Calculated properties

[DD-RSH-CAM, as a correction to r²SCAN+rVV10] GaTi2VO8 in Pc, no. 7, (010)-oriented surface: depth of the valence band maximum below the vacuum level from DD-RSH-CAM = 9.76 eV, EA (DD-RSH-CAM) = 6.17 eV
[DD-RSH-CAM, as a correction to r²SCAN+rVV10] InBrCl2 in Fddd, no. 70, (111)-oriented surface: depth of the valence band maximum below the vacuum level from DD-RSH-CAM = 9.67 eV, EA (DD-RSH-CAM) = 4.00 eV
[DD-RSH-CAM, as a correction to r²SCAN+rVV10] PbF3 in Pmn2_1, no. 31, (100)-oriented surface: depth of the valence band maximum below the vacuum level from DD-RSH-CAM = 10.48 eV, EA (DD-RSH-CAM) = 5.67 eV
[DD-RSH-CAM, as a correction to r²SCAN+rVV10] RbW2O4F5 in P2/c, no. 13, (001)-oriented surface: depth of the valence band maximum below the vacuum level from DD-RSH-CAM = 11.95 eV, EA (DD-RSH-CAM) = 5.20 eV
[DD-RSH-CAM, as a correction to r²SCAN+rVV10] Pb2Hf2Ge11O30 in P-31m, (0001) surface, against: GaN (remark: about 1.6 eV less on a face of like energy): depth of the valence band maximum below the vacuum level from DD-RSH-CAM = 11.78 eV, EA (DD-RSH-CAM) = 8.01 eV
[DD-RSH-CAM, as a correction to r²SCAN+rVV10] Mg2PN3 in Cmc2_1, no. 36, (100)-oriented surface, atoms: as cut: depth of the valence band maximum below the vacuum level from DD-RSH-CAM = 4.16 eV, EA (DD-RSH-CAM) = -1.90 eV
[DD-RSH-CAM, as a correction to r²SCAN+rVV10] NiAs-type MgTe in P6_3/mmc, no. 194, (11-20)-oriented surface: depth of the valence band maximum below the vacuum level from DD-RSH-CAM = 5.68 eV, EA (DD-RSH-CAM) = 4.00 eV
[DD-RSH-CAM, as a correction to r²SCAN+rVV10] ordered In0.5Ga0.5Te in Pnma, no. 62, (001)-oriented surface: depth of the valence band maximum below the vacuum level from DD-RSH-CAM = 4.96 eV, EA (DD-RSH-CAM) = 3.67 eV
[DD-RSH-CAM, as a correction to r²SCAN] Rb3LuH6 in P2_1/c, no. 14, (101)-oriented surface (remark: about 1.0 eV more on a face of like energy): depth of the valence band maximum below the vacuum level from DD-RSH-CAM = 5.74 eV, EA (DD-RSH-CAM) = -0.28 eV
[DD-RSH-CAM, as a correction to r²SCAN+rVV10] K2Sr8Te9 in R-3m, no. 166, (0001)-oriented surface: depth of the valence band maximum below the vacuum level from DD-RSH-CAM = 1.85 eV, EA (DD-RSH-CAM) = -1.14 eV
[DD-RSH-CAM, as a correction to r²SCAN+rVV10] Ba3BeO4 in R-3c, no. 167, (0001)-oriented surface (remark: about 1.1 eV less on a face of like energy): depth of the valence band maximum below the vacuum level from DD-RSH-CAM = 5.00 eV, EA (DD-RSH-CAM) = -0.62 eV
[DD-RSH-CAM, as a correction to r²SCAN] Cs3Pb4CuF12 in Immm, no. 71, (112)-oriented surface: depth of the valence band maximum below the vacuum level from DD-RSH-CAM = 6.33 eV, EA (DD-RSH-CAM) = 0.55 eV
[DD-RSH-CAM, as a correction to r²SCAN+rVV10] Ba2SrTeO6 in C2/m, no. 12, (11-1)-oriented surface (remark: from the mean of two faces 0.7 eV apart; about 1.3 eV less on a face of like energy): depth of the valence band maximum below the vacuum level from DD-RSH-CAM = 6.60 eV, EA (DD-RSH-CAM) = -0.53 eV
[DD-RSH-CAM, as a correction to r²SCAN] ordered Sr0.5Ca0.5O2 in C2, no. 5, (100)-oriented surface: depth of the valence band maximum below the vacuum level from DD-RSH-CAM = 7.20 eV, EA (DD-RSH-CAM) = -0.53 eV
[DD-RSH-CAM, as a correction to r²SCAN+rVV10] KBa3(CN2)(N3)F4 in Cmme, no. 67, (001)-oriented surface: depth of the valence band maximum below the vacuum level from DD-RSH-CAM = 3.82 eV, EA (DD-RSH-CAM) = -2.55 eV
[DD-RSH-CAM, as a correction to r²SCAN+rVV10] CaP2O6 in C2/c, no. 15, (110)-oriented surface: depth of the valence band maximum below the vacuum level from DD-RSH-CAM = 10.00 eV, EA (DD-RSH-CAM) = -0.62 eV
[DD-RSH-CAM, as a correction to r²SCAN+rVV10] ZnTcO3F3 in Pmn2_1, no. 31, (110)-oriented surface: depth of the valence band maximum below the vacuum level from DD-RSH-CAM = 11.31 eV, EA (DD-RSH-CAM) = 5.41 eV
[DD-RSH-CAM, as a correction to r²SCAN+rVV10] CsZn2AlTe4 in C2221, (010) surface: depth of the valence band maximum below the vacuum level from DD-RSH-CAM = 2.17 eV, EA (DD-RSH-CAM) = -0.32 eV